{"compound": "orthorhombic Hf-Fe-Cu compound Hf6Fe5Cu", "space_group": "Immm", "method": "r2SCAN", "mean Bader atomic volume of hafnium [Å^3]": 14.1, "mean Bader atomic volume of iron [Å^3]": 17.4, "mean Bader atomic volume of copper [Å^3]": 16.5}